First-principles data

## second transition state in the aqueous cleavage of the Si-P bond of SiH2(OH)-PH2 (a cluster model of phosphorus-doped silicon) by F⁻, 3 further explicit waters, etchant at 1 mol/L, associative path; at this point: Si-P breaks
B3LYP-D4/C-PCM results
Si-P bond distance (bond to the leaving group): 3.207 Å
absolute value of the imaginary frequency: 63 cm-1

## second transition state in the aqueous cleavage of the Si-P bond of SiH2(OH)-PH2 (a cluster model of phosphorus-doped silicon) by water, 3 further explicit waters, in pure water, associative path; at this point: Si-P breaks and 3 H transfers
B3LYP-D4/C-PCM results
Si-P bond distance (bond to the leaving group): 2.553 Å
absolute value of the imaginary frequency: 508 cm-1

## the intermediate in the aqueous cleavage of the Si-P bond of SiH2(OH)-PH2 (a cluster model of phosphorus-doped silicon) by HF2⁻, 3 further explicit waters, etchant at 1 mol/L, associative path; at this point: adduct
B3LYP-D4/C-PCM results
Si-P bond distance (bond to the leaving group): 2.290 Å
silicon–fluorine distance in the new bond: 1.763 Å
bond angle between the newly attached and departing groups: 90 °